Simulation summary

thermal ALD of Rh on Rh(111) from Rh(hfac)(CO)2, then N2H4, doses: 10 Pa for 2 s then 100 Pa for 10 s, with 5 s purges, hfac: hexafluoroacetylacetonate / a mean-field microkinetic model on optB88-vdW//rev-vdW-DF2 (worse than guessing on published processes) (remark: this model missed its lab check; the model has no sink for the precursor's carbon, so any that stays limits growth; no growth of Rh, with solid C favoured; that may be false, as this functional puts deposition too far uphill; not yet steady) / net Rh loading per cycle at T = 100 °C: 0.0083 atoms/nm²